Simulation summary

[DFT (PBE)] orthorhombic ReCrO4 (Immm, orthorhombic): net magnetization = 0.01 Bohr magnetons per atom
[vdW-DF-cx] CeAlSn (I41md), -2.4% biaxial strain in the (001) plane: net magnetization = 0.32 Bohr magnetons per atom
[optB86b-vdW] Ru4CoNiAl6 (Cmmm), +2% biaxial strain in the (001) plane: net magnetization = 0.02 Bohr magnetons per atom
[DFT (PBE)] MnCuTe2 (P-3m1): net magnetization = 1.00 Bohr magnetons per atom
[SCAN] cubic cobalt (Fm-3m, cubic): net magnetization = 1.81 Bohr magnetons per atom; vs experiment: saturation moment per atom 1.7 μB (fcc, bulk phase value)
[r2SCAN meta-GGA] trigonal LiYMn3O8 (P3m1, trigonal): net magnetization = 0.69 Bohr magnetons per atom
[DFT (PBE)] cubic Li4NiF7 (F-43m, cubic) (remark: doubtful): net magnetization = 0.08 Bohr magnetons per atom
[DFT (PBEsol)] monoclinic CuNi2O3 (C2/m, monoclinic), uniaxial strain ε = -2.4% along [001]: net magnetization = 0.06 Bohr magnetons per atom
[DFT (PBE)] ZnMn2Se4 (Fd-3m), +2.4% biaxial strain in the (001) plane: net magnetization = 1.13 Bohr magnetons per atom
[PBE+U] tetragonal Ba2SrV2O6 (I4/mmm, tetragonal): net magnetization = 0.00 Bohr magnetons per atom
[DFT (PBEsol)] monoclinic Fe3Co4Ni5 (P2/m, monoclinic), under +3% shear between [001] and [010]: net magnetization = 1.43 Bohr magnetons per atom
[DFT (PBEsol)] CuIn2SnO6 (P-6m2), at 5 GPa: net magnetization = 0.10 Bohr magnetons per atom
[DFT (PBEsol)] trigonal W3CrN4 (P3m1, trigonal), constrained to the W3MoN4 lattice: net magnetization = 0.00 Bohr magnetons per atom
[PBE+U] tetragonal iron(II) fluoride (P42/mnm, tetragonal): net magnetization = 0.00 Bohr magnetons per atom; vs experiment: FeF2 (amorphous): saturation moment per atom 1.3 μB (film, approximate; saturated at high field, below 21 K, magnetization)
[r2SCAN meta-GGA] triclinic Cu2FeMo2O8 (P-1, triclinic): net magnetization = 0.00 Bohr magnetons per atom
[r2SCAN meta-GGA] orthorhombic VNbO4 (Cmmm, orthorhombic), uniaxial strain ε = -4.5% along [100]: net magnetization = 0.33 Bohr magnetons per atom
[DFT (PBE)] Fe2Ni (P-3m1), +2% biaxial strain in the (0001) plane, other dimensions held: net magnetization = 1.98 Bohr magnetons per atom
[DFT (PBEsol)] tetragonal Sr2TiRuO6 (P4/mmm, tetragonal) (remark: doubtful): net magnetization = 0.07 Bohr magnetons per atom
[DFT (PBEsol)] trigonal CoPtNi4Cu2 (P3m1, trigonal), 5 GPa: net magnetization = 0.53 Bohr magnetons per atom
[r2SCAN meta-GGA] C14 Laves phase TaFe2: net magnetization = 1.36 Bohr magnetons per atom
[DFT-LDA] trigonal MoReS3Te (P3m1, trigonal), 2 GPa: net magnetization = 0.00 Bohr magnetons per atom
[DFT (PBE)] orthorhombic MnFePtNi (Pmmm, orthorhombic): net magnetization = 1.79 Bohr magnetons per atom
[DFT (PBE)] trigonal MnZn5O6 (P3m1, trigonal), uniaxial strain ε = -1.5% along [11-20]: net magnetization = 0.41 Bohr magnetons per atom
[revTPSS] double perovskite La2CrFeO6 (R-3), -2% uniaxial strain along [0001] (remark: not the ground state): net magnetization = 0.78 Bohr magnetons per atom